DFT results

Calculations on GaNbZr2 (P4/mmm) with r2SCAN meta-GGA yield a bare intraband plasma frequency ħω_p of 3.90 eV, a lowest bare plasma energy over all polarisations of 3.52 eV, a lowest plasmon energy of 16.89 eV, a −ε_1/ε_2 at 633 nm of 0.08, a solar absorptance at zero transmittance of 39 % and a luminous transmittance of a 10 nm thick film of 19 %.
Calculations on ordered Ta0.5Nb0.5MoB2 (Amm2) with r2SCAN meta-GGA yield a bare intraband plasma frequency ħω_p of 5.90 eV, a lowest bare plasma energy over all polarisations of 5.25 eV, a solar absorptance at zero transmittance of 40 %, a luminous transmittance of a 10 nm thick film of 26 %, a spectral width of the indefinite-permittivity range of 0.00 eV and a mean interband ε″ (800–2500 nm) of 32.